## monoclinic Li2CuO2 (lithium copper oxide) (C2/m, No. 12), N_O, 1-in-12 replacement
DFT (r2SCAN) results
substitution energy E_sub: 4.29 eV

## trigonal Hf3SnS4Se4 (P3m1, No. 156), Sb_S (site 2 of 4), 1-in-12 replacement
PET-OMat-S+D3(BJ) (machine-learned potential) results
substitution energy E_sub: 3.17 eV

## monoclinic Sb4O5Cl2 (P21/c, No. 14), Br_Cl, 1-in-8 replacement
DFT (r2SCAN) results
substitution energy E_sub: 0.31 eV

## monoclinic Sb8Te3 (C2/m, No. 12), S_Te (6-fold site), 1-in-9 replacement
rVV10 results
substitution energy E_sub: -0.23 eV

## cubic K2MnCl6 (potassium manganese chloride) (Fm-3m, No. 225), Se_Cl, 1-in-24 replacement
MACE-MPA-0 (machine-learned potential) results
substitution energy E_sub: 2.01 eV

## PNO (P32), Si substituting for P, 1 in 18
PBEsol+D3 results
remark: doubtful: it includes the strain energy of another functional's geometry
substitution energy E_sub: -0.11 eV

## Ti2ZnN MAX phase, Hf_Ti, 1-in-16 replacement
r²SCAN+SOC results
substitution energy E_sub: 0.34 eV

## trigonal Ga5AlN3As3 (P3m1, No. 156), Sn_Ga (site 5 of 5), 1-in-15 replacement
DFT-PBEsol results
substitution energy E_sub: 1.71 eV